t-Hf0.5Zr0.5O2:Be (P42/nmc) with 3.12% Be on the cation sublattice and 1.56% charge-compensating V_O on the O sublattice, εxx = εyy = 0% referred to the polar phase's (001) plane, this phase's own lowest-energy orientation, one SQS realization, Zr16Hf15BeO63 by PBEsol (remark: not checked against measurements; the tetragonal cell is distorted, and is tetragonal only on average) => average high-frequency dielectric constant ε∞ 5.23
decomposition of Al(CH3CH(CH2)CH3)2Br* to Al(CH3CH(CH2)CH3)Br* and CH3CH(CH2)CH3* on the Al/Sc-terminated (111) surface of Al3Sc by harmonic transition-state theory on r²SCAN+rVV10//rev-vdW-DF2 (remark: the same calculation in rev-vdW-DF2 missed its lab check on barriers) => 200 °C forward rate constant, log10(k/s⁻¹) 5.7, 300 °C forward rate constant, log10(k/s⁻¹) 6.9, 400 °C forward rate constant, log10(k/s⁻¹) 7.7, log10 of the reverse rate constant in s⁻¹ at 300 °C, per site at unit coverages 5.5, log10 of the reactive sticking probability at 300 °C 0.0
amorphous InGaZnO4 (cooled at 3 K/ps), O atom (bonded to 3 In and 1 Ga; 2.78 Å from the defect) at an O vacancy holding two H (charge +2; as one H on metal and a hydroxyl; the missing O was bonded to 3 Ga; nearest metals Ga at 1.6 Å, Ga at 2.1 Å, Ga at 2.7 Å, Ga at 2.9 Å and In at 3.4 Å) by HSE06 on r²SCAN geometries (remark: such values missed their lab check; a learned potential made the glass; includes a lasting rearrangement of the glass) => electric quadrupole coupling constant C_Q of the O-17 nucleus 2.75 MHz
CH3C(CH3)O on Mo(110) by r²SCAN+rVV10//rev-vdW-DF2 (remark: the same calculation in rev-vdW-DF2 missed its lab check) => adsorption energy, with more negative values meaning stronger binding -2.15 eV, formation energy E_f with respect to gaseous CH4, H2O and H2 1.08 eV
monoclinic HfO2(001) after amination, with 3.8 bridging NH2 and 3.8 bridging OH per nm², etch step *Hf + *OH + HCl(g) → *Hf-Cl + H2O(g) (HCl turning OH into H2O), 1.06 nm² surface cell by ωB97M-V//r²SCAN+rVV10 (remark: not checked against measurements; the surface is metastable, as it has a lower form) => pre-reaction adsorption energy, negative for a bound state -0.25 eV, best-site net reaction energy including product desorption, relative to the separated reactants 0.72 eV
trisilylamine adsorbed on Ru(0001), with a full layer of H in fcc hollows, coverage 0.99 per nm², intact by vdW-DF2 (remark: not checked against measurements) => Ead (negative values indicate attraction to the surface) -0.47 eV
initially bare Si(100), with buckled dimers (p(2×2)), after adding 10.2 Cl per nm², one impact of a neutral 25 eV Ar atom, incident along the normal, aimed at a point 0.1 Å from the middle of the widest gap between the top atoms, on a line that passes 0.29 Å from Cl 1.1 Å below the top and 0.60 Å from Si 3.0 Å below the top, slab at 0 K, at the moment of the greatest force on the projectile by r²SCAN+rVV10 on r²SCAN geometries (remark: not checked against measurements; one trajectory, not a mean) => E_pot relative to the resting slab plus the isolated projectile 13.09 eV
gaseous Sn(iPr)(NMe2)⁺, doublet, cation of: (dimethylamido)(isopropyl)tin by ωB97X-D3(BJ) => zero-point energy 4.752 eV